Computed values

We ran HSE06+D3(BJ) on ReF6 (space group R-3) (at 2 GPa) and found that its V/N is 13 Å^3/atom.
When tetragonal BaNdV2O5 (space group P4/mmm) (fixed BaNdMn2O5 cell) is calculated with PBEsol+DMFT, the highest long-lived on-site d-electron moment in the paramagnetic (PM) phase is 1.567 μ_B, the largest unscreened (instantaneous) d-shell local moment is 2.125 μ_B and the mass enhancement factor is 3.321.
When C6H18Cr2N12 (space group R-3) (at 4 GPa) is calculated with rVV10, the CBM effective mass is 3.38 mₑ.
When cubic RuNi3 (space group Pm-3m) is calculated with WC, the bulk modulus B is 255 GPa.